Computed values

SCAN0 gives ordered Cu2SiSe2.5S0.5 (space group Cm) (remark: doubtful: it includes the strain energy of another functional's geometry) an excess enthalpy over a mechanical mixture of Cmc21 Cu2SiS3 and Cmc21 Cu2SiSe3 of 9.764 meV per atom.

MS2 gives Cu2SiSe2S (space group Cmc21) (remark: doubtful: it includes the strain energy of another functional's geometry) an excess enthalpy over a mechanical mixture of Cmc21 Cu2SiS3 and Cmc21 Cu2SiSe3 of 12.3 meV per atom.